Relaxed structures from a DFT study of Mg on Pt's site at the 1/2⟨110⟩ 60° dislocation in Pt (Fm-3m)

They can include metastable forms and reference structures, such as a clean host or a free molecule. Learned potentials proposed many of the starting structures, and made any amorphous part.

The defect in the dipole's cell (MgPt629), relaxed in PBEsol with the first 429 atoms held:
630
Lattice="42.2779 0 -0.6929 1.1936 27.1104 0.6847 0 0 8.3149" pbc="T T T"
Pt 24.826 0.915 -0.37
Pt 19.886 1.14 -0.294
Pt 26.504 3.087 -0.287
Pt 14.929 1.365 -0.198
Pt 28.166 5.28 -0.194
Pt 23.306 5.441 -0.23
Pt 25.012 7.633 -0.173
Pt 39.349 7.726 -0.17
Pt 31.406 2.979 -0.138
Pt 41.211 3.319 -0.053
Pt 33.006 5.25 -0.098
Pt 37.839 5.403 -0.083
Pt 29.799 7.508 -0.136
Pt 34.577 7.553 -0.115
Pt 26.667 9.852 -0.117
Pt 36.293 3.096 -0.031
Pt 23.578 12.271 -0.046
Pt 20.491 14.74 0.061
Pt 22.11 16.962 0.119
Pt 6.497 8.136 0.16
Pt 23.827 19.183 0.162
Pt 19.104 19.406 0.208
Pt 20.867 21.591 0.25
Pt 3.283 10.302 0.276
Pt 22.611 23.738 0.27
Pt 24.325 25.874 0.278
Pt 1.832 7.935 0.397
Pt 19.376 26.111 0.375
Pt 3.902 3.552 0.641
Pt 0.425 5.613 0.55
Pt 2.385 1.282 0.67
Pt 5.384 5.79 0.67
Pt 7.409 1.505 0.841
Pt 27.291 0.828 1.023
Pt 22.359 1.022 1.047
Pt 17.409 1.259 1.143
Pt 24.053 3.176 1.091
Pt 12.444 1.446 1.191
Pt 28.954 3.017 1.151
Pt 19.124 3.394 1.151
Pt 9.064 3.68 1.159
Pt 30.59 5.237 1.244
Pt 25.738 5.352 1.16
Pt 20.866 5.542 1.173
Pt 15.929 5.752 1.247
Pt 27.405 7.556 1.227
Pt 22.625 7.728 1.214
Pt 41.734 7.829 1.162
Pt 33.849 3.011 1.324
Pt 14.135 3.605 1.255
Pt 35.419 5.313 1.308
Pt 40.266 5.507 1.277
Pt 10.762 5.854 1.346
Pt 32.19 7.507 1.269
Pt 36.963 7.631 1.253
Pt 17.899 7.949 1.26
Pt 13.284 8.148 1.343
Pt 29.034 9.793 1.27
Pt 24.306 9.941 1.27
Pt 19.616 10.17 1.302
Pt 25.925 12.167 1.324
Pt 42.171 1.156 1.377
Pt 38.747 3.204 1.353
Pt 8.763 8.133 1.436
Pt 14.958 10.408 1.369
Pt 21.236 12.392 1.36
Pt 16.558 12.638 1.411
Pt 22.828 14.614 1.423
Pt 2.049 26.11 1.411
Pt 7.009 26.345 1.436
Pt 10.299 10.499 1.458
Pt 11.866 12.784 1.473
Pt 18.149 14.861 1.467
Pt 13.451 15.044 1.499
Pt 8.742 15.061 1.545
Pt 19.773 17.083 1.526
Pt 15.062 17.283 1.539
Pt 10.327 17.362 1.539
Pt 7.154 19.589 1.536
Pt 3.893 21.74 1.505
Pt 8.726 21.892 1.52
Pt 5.439 24.047 1.453
Pt 5.625 10.413 1.583
Pt 7.17 12.741 1.56
Pt 4.032 14.919 1.631
Pt 5.595 17.263 1.58
Pt 21.477 19.298 1.577
Pt 16.719 19.502 1.596
Pt 11.931 19.631 1.558
Pt 23.322 21.483 1.603
Pt 13.566 21.857 1.617
Pt 25.098 23.625 1.606
Pt 10.327 24.161 1.561
Pt 4.186 8.041 1.68
Pt 0.937 10.184 1.742
Pt 2.468 12.557 1.679
Pt 18.426 21.693 1.653
Pt 20.14 23.853 1.695
Pt 15.229 24.049 1.711
Pt 21.849 25.993 1.715
Pt 11.971 26.372 1.709
Pt 16.908 26.219 1.792
Pt 2.878 5.714 1.933
Pt 1.406 3.435 2.005
Pt 4.893 1.414 2.082
Pt 6.46 3.672 2.175
Pt 24.826 0.915 2.402
Pt 19.886 1.14 2.478
Pt 9.943 1.492 2.474
Pt 26.504 3.087 2.484
Pt 21.594 3.28 2.498
Pt 23.306 5.441 2.541
Pt 14.929 1.365 2.573
Pt 31.406 2.979 2.634
Pt 16.637 3.508 2.587
Pt 28.166 5.28 2.577
Pt 18.411 5.65 2.59
Pt 8.079 5.824 2.644
Pt 29.799 7.508 2.636
Pt 25.012 7.633 2.599
Pt 39.349 7.726 2.602
Pt 20.252 7.835 2.617
Pt 36.293 3.096 2.741
Pt 41.211 3.319 2.719
Pt 11.615 3.668 2.662
Pt 33.006 5.25 2.674
Pt 37.839 5.403 2.688
Pt 13.394 5.828 2.683
Pt 34.577 7.553 2.657
Pt 15.576 8.061 2.684
Pt 26.667 9.852 2.654
Pt 21.955 10.049 2.667
Pt 17.285 10.295 2.717
Pt 23.578 12.271 2.726
Pt 11.017 8.177 2.773
Pt 12.629 10.482 2.798
Pt 18.898 12.518 2.77
Pt 14.214 12.732 2.826
Pt 20.491 14.74 2.833
Pt 2.986 23.939 2.84
Pt 4.534 26.236 2.789
Pt 6.497 8.136 2.932
Pt 7.97 10.47 2.898
Pt 9.519 12.784 2.899
Pt 15.803 14.967 2.87
Pt 11.096 15.078 2.904
Pt 22.11 16.962 2.891
Pt 17.423 17.193 2.923
Pt 7.96 17.331 2.938
Pt 12.695 17.344 2.923
Pt 23.827 19.183 2.934
Pt 4.767 19.512 2.939
Pt 9.541 19.634 2.925
Pt 6.312 21.83 2.886
Pt 11.142 21.902 2.95
Pt 7.883 24.131 2.87
Pt 9.486 26.403 2.935
Pt 3.283 10.302 3.048
Pt 4.817 12.664 3.001
Pt 6.387 15.004 2.968
Pt 19.104 19.406 2.98
Pt 14.325 19.58 2.967
Pt 20.867 21.591 3.021
Pt 15.994 21.783 3.035
Pt 22.611 23.738 3.042
Pt 12.779 24.121 3.044
Pt 24.325 25.874 3.05
Pt 17.681 23.958 3.103
Pt 19.376 26.111 3.147
Pt 1.832 7.935 3.169
Pt 14.443 26.308 3.173
Pt 0.425 5.613 3.322
Pt 2.385 1.282 3.441
Pt 3.902 3.552 3.412
Pt 5.385 5.79 3.442
Pt 7.409 1.505 3.613
Pt 27.291 0.828 3.794
Pt 22.359 1.022 3.818
Pt 17.409 1.259 3.915
Pt 28.954 3.017 3.923
Pt 24.053 3.176 3.863
Pt 19.124 3.394 3.923
Pt 9.064 3.68 3.931
Pt 25.738 5.352 3.931
Pt 20.866 5.543 3.944
Pt 41.734 7.829 3.933
Pt 12.444 1.446 3.963
Pt 14.135 3.605 4.027
Pt 30.59 5.237 4.016
Pt 40.266 5.507 4.048
Pt 15.929 5.752 4.018
Pt 32.19 7.507 4.04
Pt 27.405 7.556 3.998
Pt 36.963 7.631 4.025
Pt 22.625 7.728 3.986
Pt 17.9 7.949 4.032
Pt 29.034 9.793 4.042
Pt 24.306 9.941 4.042
Pt 42.171 1.156 4.149
Pt 33.849 3.011 4.096
Pt 38.747 3.204 4.125
Pt 35.419 5.313 4.079
Pt 10.763 5.854 4.118
Pt 13.284 8.148 4.114
Pt 19.616 10.17 4.074
Pt 14.958 10.408 4.14
Pt 25.925 12.167 4.095
Pt 21.236 12.392 4.132
Pt 8.763 8.133 4.208
Pt 10.299 10.499 4.23
Pt 16.558 12.638 4.183
Pt 11.866 12.784 4.245
Pt 22.828 14.614 4.195
Pt 18.149 14.861 4.239
Pt 5.439 24.047 4.225
Pt 2.049 26.11 4.182
Pt 7.009 26.345 4.208
Pt 7.17 12.741 4.331
Pt 13.451 15.044 4.271
Pt 8.742 15.061 4.316
Pt 19.773 17.083 4.298
Pt 15.062 17.283 4.311
Pt 10.327 17.362 4.311
Pt 21.477 19.298 4.349
Pt 7.153 19.589 4.308
Pt 11.931 19.631 4.33
Pt 3.893 21.74 4.277
Pt 8.726 21.892 4.292
Pt 10.327 24.161 4.332
Pt 5.625 10.413 4.355
Pt 2.468 12.557 4.45
Pt 4.032 14.919 4.403
Pt 5.595 17.263 4.352
Pt 16.719 19.502 4.367
Pt 23.322 21.483 4.375
Pt 18.426 21.693 4.425
Pt 13.566 21.857 4.389
Pt 25.097 23.625 4.377
Pt 4.186 8.041 4.452
Pt 0.937 10.184 4.514
Pt 20.14 23.853 4.467
Pt 15.229 24.049 4.482
Pt 21.849 25.992 4.487
Pt 11.971 26.372 4.48
Pt 16.908 26.219 4.564
Pt 2.878 5.714 4.705
Pt 1.406 3.435 4.777
Pt 4.894 1.414 4.854
Pt 6.46 3.672 4.947
Pt 24.826 0.915 5.174
Pt 19.886 1.14 5.25
Pt 9.943 1.492 5.246
Pt 14.929 1.365 5.345
Pt 26.504 3.087 5.256
Pt 21.594 3.28 5.27
Pt 28.166 5.28 5.349
Pt 23.306 5.441 5.313
Pt 31.406 2.979 5.406
Pt 16.638 3.508 5.359
Pt 11.615 3.668 5.433
Pt 33.006 5.25 5.445
Pt 18.412 5.65 5.362
Pt 8.079 5.824 5.416
Pt 29.799 7.508 5.408
Pt 25.012 7.633 5.37
Pt 34.577 7.553 5.428
Pt 39.349 7.726 5.373
Pt 20.252 7.835 5.389
Pt 26.667 9.852 5.426
Pt 21.955 10.049 5.439
Pt 36.293 3.096 5.513
Pt 41.211 3.319 5.491
Pt 37.839 5.403 5.46
Pt 13.394 5.828 5.455
Pt 15.576 8.061 5.456
Pt 11.017 8.177 5.545
Pt 17.285 10.295 5.489
Pt 23.578 12.271 5.498
Pt 18.898 12.518 5.542
Pt 12.629 10.482 5.569
Pt 14.214 12.732 5.597
Pt 20.491 14.74 5.604
Pt 15.803 14.967 5.641
Pt 2.986 23.939 5.612
Pt 7.883 24.131 5.642
Pt 4.534 26.236 5.56
Pt 6.497 8.136 5.703
Pt 7.97 10.47 5.67
Pt 9.519 12.784 5.67
Pt 6.387 15.004 5.739
Pt 11.096 15.078 5.675
Pt 22.11 16.962 5.663
Pt 17.423 17.193 5.695
Pt 7.96 17.331 5.71
Pt 12.695 17.344 5.695
Pt 23.827 19.183 5.705
Pt 4.767 19.512 5.711
Pt 9.541 19.634 5.697
Pt 14.325 19.58 5.739
Pt 6.312 21.83 5.658
Pt 11.142 21.902 5.722
Pt 9.486 26.403 5.706
Pt 3.283 10.302 5.819
Pt 4.817 12.664 5.772
Pt 19.104 19.406 5.751
Pt 20.867 21.591 5.793
Pt 15.994 21.783 5.807
Pt 22.61 23.738 5.813
Pt 12.779 24.121 5.815
Pt 24.325 25.874 5.822
Pt 1.832 7.935 5.94
Pt 17.68 23.958 5.875
Pt 19.376 26.111 5.919
Pt 14.443 26.308 5.944
Pt 0.425 5.613 6.093
Pt 2.385 1.282 6.213
Pt 3.902 3.552 6.184
Pt 5.385 5.79 6.213
Pt 7.409 1.505 6.384
Pt 27.291 0.828 6.566
Pt 22.359 1.022 6.59
Pt 24.053 3.176 6.634
Pt 17.409 1.259 6.687
Pt 12.444 1.446 6.735
Pt 28.954 3.017 6.695
Pt 19.124 3.394 6.695
Pt 9.064 3.68 6.702
Pt 25.738 5.352 6.703
Pt 20.866 5.543 6.716
Pt 41.734 7.829 6.705
Pt 14.135 3.605 6.798
Pt 30.59 5.237 6.788
Pt 40.266 5.507 6.82
Pt 15.929 5.752 6.79
Pt 32.19 7.507 6.812
Pt 27.405 7.556 6.77
Pt 36.963 7.631 6.797
Pt 22.625 7.728 6.758
Pt 17.9 7.949 6.803
Pt 29.034 9.793 6.814
Pt 24.306 9.941 6.814
Pt 19.616 10.17 6.846
Pt 42.171 1.156 6.921
Pt 33.849 3.011 6.867
Pt 38.747 3.204 6.897
Pt 35.419 5.313 6.851
Pt 10.762 5.854 6.889
Pt 13.284 8.148 6.886
Pt 14.958 10.408 6.912
Pt 25.925 12.167 6.867
Pt 21.236 12.392 6.904
Pt 8.763 8.133 6.98
Pt 10.299 10.499 7.002
Pt 16.558 12.638 6.954
Pt 11.866 12.784 7.017
Pt 22.828 14.614 6.966
Pt 18.149 14.861 7.011
Pt 13.451 15.044 7.042
Pt 3.893 21.74 7.048
Pt 5.439 24.047 6.996
Pt 2.049 26.11 6.954
Pt 7.009 26.345 6.979
Pt 5.625 10.413 7.126
Pt 7.17 12.741 7.103
Pt 8.742 15.061 7.088
Pt 19.773 17.083 7.07
Pt 5.595 17.263 7.123
Pt 15.062 17.283 7.083
Pt 10.327 17.362 7.083
Pt 21.477 19.298 7.12
Pt 16.719 19.502 7.139
Pt 7.153 19.589 7.08
Pt 11.931 19.631 7.101
Pt 23.322 21.483 7.147
Pt 8.726 21.892 7.063
Pt 25.097 23.625 7.149
Pt 10.327 24.161 7.104
Pt 4.186 8.041 7.224
Pt 2.468 12.557 7.222
Pt 4.032 14.919 7.174
Pt 18.426 21.693 7.196
Pt 13.566 21.857 7.16
Pt 20.14 23.853 7.239
Pt 0.937 10.184 7.286
Pt 15.229 24.049 7.254
Pt 21.849 25.992 7.259
Pt 16.908 26.219 7.336
Pt 11.971 26.372 7.252
Pt 1.406 3.435 7.549
Pt 2.878 5.714 7.477
Pt 4.893 1.414 7.625
Pt 6.46 3.672 7.718
Pt 9.943 1.492 8.018
Pt 21.594 3.28 8.042
Pt 16.637 3.508 8.131
Pt 18.411 5.65 8.134
Pt 11.615 3.668 8.205
Pt 8.079 5.824 8.187
Pt 13.393 5.828 8.227
Pt 20.252 7.835 8.16
Pt 15.576 8.061 8.227
Pt 21.955 10.049 8.211
Pt 11.017 8.177 8.317
Pt 17.285 10.295 8.261
Pt 12.629 10.482 8.341
Pt 18.898 12.518 8.314
Pt 4.533 26.236 8.332
Pt 7.97 10.47 8.442
Pt 14.214 12.732 8.369
Pt 9.519 12.784 8.442
Pt 15.803 14.967 8.413
Pt 11.096 15.078 8.447
Pt 6.312 21.83 8.429
Pt 2.986 23.939 8.384
Pt 7.883 24.131 8.414
Pt 4.817 12.664 8.544
Pt 6.387 15.004 8.511
Pt 17.423 17.193 8.467
Pt 7.96 17.331 8.482
Pt 12.695 17.344 8.467
Pt 4.767 19.512 8.483
Pt 9.541 19.634 8.468
Pt 14.325 19.58 8.511
Pt 11.142 21.902 8.493
Pt 9.485 26.403 8.478
Pt 15.994 21.783 8.578
Pt 17.68 23.958 8.647
Pt 12.779 24.121 8.587
Pt 14.443 26.308 8.716
Pt 29.758 0.772 -0.305
Pt 40.86 10.072 -0.261
Pt 42.398 12.441 -0.331
Pt 36.133 9.883 -0.156
Pt 37.694 12.226 -0.203
Pt 39.258 14.582 -0.243
Pt 31.403 9.776 -0.115
Pt 28.278 12.093 -0.074
Pt 32.989 12.083 -0.115
Pt 34.561 14.426 -0.125
Pt 36.105 16.76 -0.142
Pt 34.726 0.794 -0.039
Pt 39.679 1.025 0.016
Pt 29.865 14.352 -0.042
Pt 25.17 14.497 0.013
Pt 31.441 16.639 -0.021
Pt 32.99 18.995 0.019
Pt 26.772 16.727 0.061
Pt 28.452 18.985 0.094
Pt 30.943 21.272 0.106
Pt 25.805 21.381 0.181
Pt 27.599 23.53 0.183
Pt 32.65 23.471 0.227
Pt 29.288 25.692 0.238
Pt 36.211 21.359 0.413
Pt 34.302 25.66 0.469
Pt 37.793 23.564 0.725
Pt 42.791 23.822 0.786
Pt 39.337 25.842 0.752
Pt 41.296 21.528 0.871
Pt 40.048 12.324 1.123
Pt 41.608 14.698 1.072
Pt 39.925 19.202 1.051
Pt 32.242 0.753 1.21
Pt 38.498 9.965 1.185
Pt 35.34 12.143 1.233
Pt 36.912 14.465 1.216
Pt 38.449 16.83 1.17
Pt 33.769 9.814 1.258
Pt 30.635 12.061 1.294
Pt 32.215 14.361 1.306
Pt 33.769 16.683 1.316
Pt 35.27 19.015 1.285
Pt 37.201 0.9 1.404
Pt 27.516 14.403 1.373
Pt 29.103 16.652 1.408
Pt 24.442 16.839 1.479
Pt 30.71 18.953 1.461
Pt 26.157 19.071 1.521
Pt 28.343 21.306 1.529
Pt 33.613 21.298 1.508
Pt 30.117 23.472 1.549
Pt 2.386 19.421 1.595
Pt 26.804 25.77 1.629
Pt 0.874 17.07 1.693
Pt 31.783 25.659 1.686
Pt 35.221 23.504 1.819
Pt 36.833 25.718 2.064
Pt 41.831 25.979 2.129
Pt 38.809 21.412 2.213
Pt 40.304 23.688 2.188
Pt 42.291 19.317 2.346
Pt 42.397 12.44 2.441
Pt 29.757 0.774 2.465
Pt 40.859 10.071 2.511
Pt 39.261 14.577 2.528
Pt 40.799 16.951 2.467
Pt 36.131 9.876 2.617
Pt 37.697 12.206 2.572
Pt 34.562 14.41 2.649
Pt 36.105 16.739 2.643
Pt 37.555 19.082 2.57
Pt 34.728 0.795 2.733
Pt 31.403 9.779 2.656
Pt 28.279 12.093 2.697
Pt 32.988 12.085 2.656
Pt 29.866 14.353 2.73
Pt 39.679 1.025 2.787
Pt 25.169 14.496 2.785
Pt 31.435 16.638 2.754
Pt 26.771 16.725 2.833
Pt 33.007 18.994 2.783
Pt 28.446 18.986 2.873
Pt 30.969 21.28 2.873
Pt 1.464 21.643 2.919
Pt 3.232 17.174 3.014
Pt 25.808 21.381 2.952
Pt 27.601 23.531 2.955
Pt 32.658 23.466 2.99
Pt 29.287 25.693 3.008
Pt 1.679 14.814 3.081
Pt 36.206 21.366 3.183
Pt 34.301 25.667 3.24
Pt 37.791 23.563 3.5
Pt 39.336 25.84 3.524
Pt 41.299 21.527 3.643
Pt 42.79 23.822 3.558
Pt 41.608 14.698 3.843
Pt 39.919 19.204 3.804
Pt 40.048 12.325 3.896
Pt 38.45 16.833 3.944
Pt 32.242 0.753 3.983
Pt 33.769 9.814 4.03
Pt 38.497 9.967 3.96
Pt 35.34 12.144 4.007
Pt 36.913 14.471 3.976
Pt 30.635 12.062 4.067
Pt 27.516 14.404 4.145
Pt 32.217 14.363 4.08
Pt 33.768 16.692 4.093
Pt 35.262 19.045 4.13
Pt 37.2 0.9 4.175
Pt 29.104 16.652 4.183
Pt 30.722 18.954 4.207
Pt 24.442 16.838 4.251
Pt 26.157 19.071 4.289
Pt 28.342 21.308 4.303
Pt 33.603 21.302 4.293
Pt 30.118 23.474 4.318
Pt 2.383 19.42 4.366
Pt 26.804 25.77 4.401
Pt 0.874 17.069 4.466
Pt 31.781 25.664 4.453
Pt 35.207 23.511 4.591
Pt 36.832 25.717 4.835
Pt 41.834 25.981 4.9
Pt 38.813 21.413 4.984
Pt 40.307 23.69 4.959
Pt 42.281 19.317 5.119
Pt 29.758 0.773 5.238
Pt 42.398 12.441 5.213
Pt 40.798 16.957 5.237
Pt 40.86 10.072 5.283
Pt 37.694 12.226 5.346
Pt 39.259 14.583 5.299
Pt 31.403 9.777 5.427
Pt 36.133 9.883 5.39
Pt 32.989 12.085 5.427
Pt 34.562 14.428 5.422
Pt 36.101 16.772 5.418
Pt 37.56 19.09 5.35
Pt 34.728 0.795 5.504
Pt 28.277 12.093 5.468
Pt 29.865 14.352 5.5
Pt 31.444 16.641 5.528
Pt 39.678 1.024 5.559
Pt 25.17 14.497 5.556
Pt 26.773 16.727 5.605
Pt 28.453 18.987 5.644
Pt 33.01 18.998 5.578
Pt 30.942 21.275 5.644
Pt 25.804 21.381 5.723
Pt 1.464 21.64 5.692
Pt 27.599 23.531 5.726
Pt 3.232 17.174 5.785
Pt 32.647 23.48 5.756
Pt 29.288 25.693 5.78
Pt 1.679 14.813 5.853
Pt 36.204 21.374 5.927
Pt 34.303 25.663 6.017
Pt 37.802 23.57 6.277
Pt 42.791 23.821 6.329
Pt 39.338 25.843 6.296
Pt 41.296 21.526 6.415
Pt 41.607 14.7 6.615
Pt 39.904 19.206 6.586
Pt 38.497 9.971 6.73
Pt 40.048 12.327 6.667
Pt 38.453 16.835 6.713
Pt 32.242 0.752 6.754
Pt 33.769 9.814 6.801
Pt 30.631 12.055 6.838
Pt 35.34 12.154 6.778
Pt 36.907 14.501 6.751
Pt 37.199 0.899 6.947
Pt 32.209 14.347 6.85
Pt 27.516 14.404 6.917
Pt 33.778 16.708 6.864
Mg 35.265 19.087 6.884
Pt 29.107 16.653 6.952
Pt 24.444 16.839 7.022
Pt 30.734 18.95 6.985
Pt 26.156 19.072 7.062
Pt 2.384 19.42 7.138
Pt 28.335 21.307 7.073
Pt 33.518 21.301 7.052
Pt 30.116 23.472 7.092
Pt 0.873 17.07 7.237
Pt 31.781 25.66 7.228
Pt 26.804 25.77 7.172
Pt 35.208 23.485 7.362
Pt 36.826 25.715 7.607
Pt 40.308 23.689 7.732
Pt 41.833 25.98 7.673
Pt 38.806 21.414 7.756
Pt 42.283 19.318 7.888
Pt 40.8 16.956 8.011
Pt 37.558 19.077 8.092
Pt 1.463 21.641 8.463
Pt 1.679 14.814 8.625
Pt 3.232 17.174 8.557
